First-principles data

Formula, Symmetry, Method, "Near-Fermi-level density of states (DOS, window half-width ≈ 0.4 eV) [states/eV per atom]"
orthorhombic VIr5, Amm2, vdW-DF-C09, 0.883
skutterudite LaPt4Ge12, -, DFT (PBEsol), 0.454
hexagonal TiCrC2, P63/mmc, DFT (r2SCAN), 0.217
monoclinic Sr2NiAuAl4, Pm, DFT (r2SCAN), 0.436